## Ni7GeAs2 (space group I4/mmm)
DFT (PBEsol) results
formation energy per atom: -0.3 eV/atom

## ZrSn3TeS7 (space group Pm)
MACE-MPA-0 (machine-learned potential) results
remark: doubtful: it includes the strain energy of another functional's geometry
formation energy per atom: -0.6 eV/atom

## SnInBiTe4, sheet
r2SCAN meta-GGA results
formation energy per atom: -0.3 eV/atom

## ZnAl2GeO6 (space group P-6m2)
DFT (PBEsol) results
formation energy per atom: -2.1 eV/atom